{"formula": "interstitial H near the interface of SiO2 on the polar faces of 4H-SiC", "case": "2.4 Å into the 4H-SiC from interface 2, the C face, (000-1), of 4H-SiC against SiO2, bonded to 1 C + 1 Si at charge +1, bonded to 1 C at charge -1", "xc": "TASK", "remark": "one site in one model; one charge is only metastable; the same calculation in HSE06 missed its lab check", "(+1/0) charge transition level above the VBM of 4H-SiC [eV]": -0.26}